First-principles data

* trigonal ordered Mg₀.₅Cd₀.₂₅Zn₀.₂₅O (P3m1, #156), (112̄0) surface, d_slab = 6.7 Å: PBEsol+D3 IP 5.50 eV
* alpha-GeTe (R3m, #160), (112̄0) surface, d_slab = 6.2 Å: HSE06@PBE IP 4.90 eV
* InN, (112̄0) surface, d_slab = 7.1 Å: RPBE IP 5.16 eV
* WSe₂, nanosheet: r²SCAN IP 5.32 eV
* rhombohedral GeI₂ (R3̄m, #166), nanosheet, 2 monolayers: LDA IP 5.79 eV
* monoclinic ordered Sb₂Se₁.₅Te₁.₅ (C2/m, #12), (010) surface, d_slab = 8.3 Å: PBEsol IP 4.92 eV
* CaMgGe (F-43m), (110) surface, 14.4 Å film: PBE IP 3.65 eV
* BaSrO2 (P4/mmm), (110) surface, 10.9 Å film: PBE+D4 IP 3.04 eV
* orthorhombic CsCNO (Pnma, #62), (010) surface, d_slab = 9.6 Å: PBE+D4 IP 5.46 eV
* tetragonal ordered Hf₀.₅Zr₀.₅O₂ (P4̄2₁m, #113), (001) surface, d_slab = 12.9 Å: HSE06@PBE IP 6.93 eV
* monoclinic ordered NaCl₀.₆Br₀.₄ (C2/m, #12), (100) surface, d_slab = 13.6 Å: HSE06@PBE IP 7.32 eV
* 1T-PtSe2 (P-3m1), sheet, 3 layers: rev-vdW-DF2 IP 5.01 eV
* Sn2SiGeSe8, sheet: LDA IP 5.97 eV
* rhombohedral ZnCdNCl (R3m, #160), (112̄0) surface, d_slab = 5.2 Å: PBEsol IP 5.03 eV
* MgO, slab model of the (001) surface, about 8 Å thick, with zinc in place of the outermost magnesium: PBEsol IP 5.02 eV
* monoclinic ordered W₀.₅Mo₀.₅SSe (Cm, #8), nanosheet, 3 monolayers: LDA IP 5.31 eV
* monoclinic PdRuGe₂ (P2₁, #4), (100) surface, d_slab = 4.9 Å: PBE IP 4.63 eV
* trigonal ordered Hg₀.₅Cd₀.₅S₀.₅Te₀.₅ (P3m1, #156), (112̄0) surface, d_slab = 8.7 Å: HSE06 IP 6.03 eV
* 2H-GaCuO₂ (P6₃/mmc, #194), (112̄0) surface, d_slab = 7.6 Å: HSE06 IP 5.70 eV
* NaTaN2 (R-3m), (11-20) surface, 4.7 Å film: r²SCAN IP 3.72 eV
* monoclinic PtSnS₄ (P2/m, #10), nanosheet, 4 monolayers: LDA IP 6.05 eV
* LiNbO3-type TaLiO₃, (112̄0) surface, d_slab = 10.4 Å: PBE IP 6.65 eV
* trigonal CaH₂O₂ (P3̄m1, #164), nanosheet, 1-layer: r2SCAN+D3(BJ) IP 5.24 eV
* rhombohedral ordered Hg₀.₅Zn₀.₅Se₀.₅Te₀.₅ (R3m, #160), (112̄0) surface, d_slab = 4.3 Å: r²SCAN IP 5.56 eV
* rhombohedral ordered In₀.₅Ga₀.₅Se (R3m, #160), nanosheet, 3 monolayers: PBE+D3(BJ) (remark: doubtful) IP 5.65 eV
* monoclinic BiLuLi₂S₄ (C2/m, #12), (010) surface, d_slab = 3.8 Å: PBEsol IP 5.54 eV
* WS₂, nanosheet: HSEsol IP 6.13 eV
* orthorhombic ordered Sn₀.₅Si₀.₅O₂ (Cmmm, #65), (010) surface, d_slab = 16.1 Å: PBEsol IP 7.19 eV
* CaCrO4 (I41/amd), (110) surface, 13.0 Å film: B3LYP (remark: doubtful) IP 8.72 eV
* layered hexagonal AlN (P63/mmc), (11-20) surface, 16.5 Å film: PBE IP 4.62 eV; vs experiment: AlN (P63mc): ionisation energy = 9.5 eV (air-exposed epitaxial film, unchanged after sputter and anneal, synchrotron ARUPS)
* SnSeS, slab model of the (110) surface, ~8 Å thick ({100} of the parent cubic lattice), outermost S replaced by Te: PBEsol IP 5.39 eV
* hexagonal InAlO₃ (P6₃/mmc, #194), (101̄0) surface, d_slab = 11.3 Å: r²SCAN IP 5.74 eV